First-principles data

Compound & Case & Method & Remark & Result \\
\hline
low-cristobalite SiO₂(101) carrying 4.9 single silanol (≡Si–OH) sites per nm² & etch step (*O)3Si(NH2) + HF(g) → (*O)3SiF + NH3(g) (HF replacing NH2), 1.63 nm² supercell & r²SCAN+rVV10 & - & length of the new Si-F bond in the product 1.58 Å \\
F/Si₀.₅Ge₀.₅(100)-(2×1) at a coverage of one F on each dimer atom & etch step (*Ge)(*GeF)(*Si)SiF + HF(g) → (*GeF)(*Si)SiF2 + *GeH (HF breaking the Si-Ge back bond), Si site with initial bond lengths Si–F 1.59 Å, Si–Si 2.35 Å, Si–Ge 2.39 and 2.47 Å, cleavage of the 2.39 Å bond, 1.22 nm² surface cell & r²SCAN+rVV10 & one random arrangement of the alloy & length of the new Si-F bond in the product 1.59 Å; length of the new Ge-H bond in the product 1.53 Å \\
β-Si₃N₄(0001) with a mixed termination of 6.0 NH₂ nm⁻² and 6.0 NH nm⁻² & etch step (*N)2(*NH)SiF + HF(g) → (*N)2SiF2···*NH2 (HF adding across the Si-N back bond (to *NH); biaxially strained by -2%), 1.44 nm² supercell & r²SCAN+rVV10 & - & length of the new Si-F bond in the product 1.70 Å; length of the new N-H bond in the product 1.05 Å \\
Si(111) with every top Si atom bearing a single F & etch step (*Si)SiF3 → *SiF + SiF2(g) (SiF2 leaving; once the site has reacted with 2 F2), surface unit cell of 1.15 nm² & r²SCAN+rVV10 & an adsorbed atom starts beneath the surface & length of the new Si-F bond in the product 1.62 Å \\
amorphous Si₂N₂O with 1.7 × 10¹⁴ NH₂/cm², 3.4 × 10¹⁴ OH/cm² and 3.4 × 10¹⁴ NH/cm² & etch step (*NH)2(*O)SiF + HF(g) + HF(g) → (*NH)(*O)SiF2 + *NH2 + HF(g) (HF breaking the Si-N back bond, with a second HF as the proton's relay), site: Si, initial bonds (Å): F 1.59, O 1.64, N 1.69, N 1.71, bond broken: 1.71 Å, cell area: 1.18 nm² & r²SCAN+rVV10 & its edge-sharing tetrahedra may be unusually reactive; one patch of a glass that a learned potential made; one site of one small amorphous model; the surface is metastable, as it has a lower form & length of the new Si-F bond in the product 1.58 Å; length of the new N-H bond in the product 1.01 Å \\